Computed values

Within DFT-HSE06, a substitutional Be impurity at the Al site next to a substitutional Sc impurity at the Al site in AlN (charge +1, spin 1, about C1 symmetry, nucleus: Al with 4 N at 1.85 to 1.94 Å, 3.81 Å from the atom with the most spin) is found to have a ²⁷Al quadrupolar coupling constant of 8.07 MHz, a quadrupolar asymmetry parameter ηQ of 0.55, a net spin within the atom's Voronoi cell of -0.002 electrons, an atomic s spin population ρs (PAW sphere) of -0.003 electrons, a p-orbital spin population in the atom's PAW sphere of -0.003 electrons and an integrated d spin density inside the atomic PAW sphere of 0.004 electrons.

A substitutional Hf impurity at the Al site next to a substitutional Si impurity at the Al site in theta-Al2O3 (C2/m, no. 12) (charge +1, spin 1/2, on the Al site with 4 O at a mean 1.77 Å and the Al site with 6 O at a mean 1.93 Å, about Cs symmetry, nucleus: Al with 6 O at 1.81 to 2.00 Å, 3.05 Å from the atom with the most spin, mean of 2 alike) was studied in PBEsol on HSE06 geometries (remark: this charge is never the stable one), where its ²⁷Al quadrupolar coupling constant equals -4.73 MHz and its net spin within the atom's Voronoi cell equals 0.012 electrons.